Q: What does HSE06 give for MgCu2SiSSe3 (Cm) (-0.8% biaxial strain in the (001) plane)?
A: The calculated smallest direct gap is 2.244 eV, the hole mass (harmonic mean over directions) is 0.508 m_e, the energy relative to the unstrained cell is 0.687 meV/atom and the mean in-plane stress, positive in tension is -0.655 GPa.